Calculated properties

At the GGA-PBEsol level, C<sub>3</sub>O<sub>8</sub>Pb (Immm) shows an energy of formation of 0.3 eV/atom.
At the PBE+U level, HgPbSSe (P3m1) shows a hole mass (harmonic mean over directions) of 0.731 m_e.
At the GGA-PBEsol level, CHf<sub>2</sub>N<sub>3</sub>SiZr<sub>3</sub> (Imm2) shows a volume of 13 Å³/atom.
According to GGA-PBEsol, GaBN2 (P3m1) has a mean electron mass of 0.51 m_e.